First-principles data

Sr2Pt4NiGe3 (space group P-4m2), neutral Sr interstitial, 30-atom cell, from the pure elements by hybrid DFT (HSE06) (remark: doubtful: it includes the strain energy of another functional's geometry) → E_form 1.13 eV
Fe2Si (space group P-62m), (10-10) surface, 11.1 Å film by DFT (r2SCAN) → avg. NN distance rNN 2.345 angstrom, slab thickness between the outermost nuclei 9.454 angstrom, shortest interatomic distance 2.264 angstrom
PtNi2CuAl4 (space group P4mm), (110) surface, 8.2 Å film by r²SCAN+rVV10 → average DOS within approximately ±0.2 eV of the Fermi level 0.436 states/eV per atom
orthorhombic ordered Mn2IrRh2PtAl1.5Ga0.5 (space group #42) by hybrid DFT (HSE06) → calculated band gap 0.00 eV
tetragonal Ga2PdRu (space group #123), (110)-oriented surface, 4.3 Å film by mBEEF (remark: doubtful: it includes the strain energy of another functional's geometry) → surface energy γ 1.53 J m-2
tetragonal Ni2PtMo (space group #139), neutral vacancy on the Pt sublattice (VPt), 32-atom cell, from the pure elements by vdW-DF-cx (remark: doubtful: it includes the strain energy of another functional's geometry) → E_form 2.74 eV
tetragonal Ru2YbSi2 (space group #139) by DFT (r2SCAN) (remark: doubtful) → average DOS within approximately ±0.2 eV of the Fermi level 2.184 states/eV per atom
trigonal Li2H6PtO6 (space group #147), two-dimensional structure, 2 layers by rev-vdW-DF2 → E_vac − E_CBM 1.91 eV
auricupride (Cu3Au), Hf at the Au position (HfAu), 1 in 8 by DFT (PBEsol) → energy of substitution 0.06 eV
rhombohedral AlLuMgO4 (space group #160), (11-20)-oriented surface, 8.4 Å film by HISS → E_vac − E_CBM 1.38 eV
trigonal In2Cu2AgNi (space group #156), Cd at the Ag position (CdAg), 1 in 6 by DFT (r2SCAN) → energy of substitution -0.07 eV
tetragonal SnSrS2F (space group #129), neutral S-on-Sn antisite defect (SSn), 40-atom cell, from the pure elements by DFT (r2SCAN) (remark: doubtful) → E_form 1.79 eV
GeSi11 (space group C222), neutral Si vacancy (site 1 of 5), 24-atom cell by DFT (r2SCAN) → average outward breathing displacement of the defect's nearest neighbours -0.017 angstrom, maximum displacement of a host atom from its unrelaxed position 0.086 angstrom
delafossite CuLaO2, Eu at the La position (EuLa), 12.5% Eu by hybrid DFT (HSE06) (remark: doubtful) → calculated largest gap near EF 2.375 eV
triclinic ordered InP0.5Sb0.5 (space group #2), As at the P position (AsP) (6-fold site), 1 in 9 by DFT (PBEsol) → energy of substitution -0.08 eV
triclinic RuW2Se4 (space group #2), (100)-oriented surface, 13.1 Å film by vdW-DF2 → E_vac − E_CBM 4.63 eV
trigonal VW3S4Se4 (space group #156), neutral Se-on-S antisite defect (Se_S) (site 3 of 4), 36-atom cell, from the pure elements by r²SCAN+D3(BJ)-ATM → E_form 0.51 eV
Hf2Ni4ZnAl (space group P-3m1), (11-20) surface, 10.1 Å film by PET-OMat-S (machine-learned potential) → surface energy γ 1.92 J m-2
tetragonal PdTa (space group #123), (110)-oriented surface, 11.8 Å film by WC (remark: doubtful: it includes the strain energy of another functional's geometry) → surface energy γ 2.58 J m-2
BeTlSbCl6 (space group P3), sheet, 1 layer by HSE12s → calculated minimum direct energy gap 4.030 eV, harmonic average of the effective mass of holes over crystal directions 2.075 m₀
tetragonal V2LaSi2C (space group #123), neutral Si self-interstitial (Si_i), 24-atom cell by DFT (PBEsol) → maximum displacement of a host atom from its unrelaxed position 0.502 angstrom
trigonal ordered In0.75Ga0.25As (space group #156), (11-20)-oriented surface, 4.2 Å film by DFT (PBEsol) → E_vac − E_CBM 3.65 eV
tetragonal V5Te4 (space group #87) by DFT (PBEsol) → average DOS within approximately ±0.4 eV of the Fermi level 0.800 states/eV per atom, spin polarization near EF -1.26 %, largest on-site spin moment 0.096 μB
monoclinic In5Zn2Zr3Hf (space group #6) by PET-OMat-S (machine-learned potential) → E_form -0.26 eV/atom